Simulation summary

Compound	Space group	Theory	Remark	Alloy formation enthalpy from the I4/mmm parent compounds LaAu2Zn2 and LaAu2Cd2 [meV atom⁻¹]
La2Au4ZnCd3	C222	DFT (LDA)	doubtful: it includes the strain energy of another functional's geometry	7.011